{"compound": "HgZn3Se4", "space_group": "No. 38", "method": "DFT (r2SCAN)", "remark": "without LO-TO splitting", "maximum zone-center phonon frequency (no LO-TO splitting) [cm-1]": 215}
{"compound": "TiNi2Si2", "space_group": "No. 127", "method": "PET-OMat-S (machine-learned potential)", "remark": "without LO-TO splitting", "maximum zone-center phonon frequency (no LO-TO splitting) [cm-1]": 379}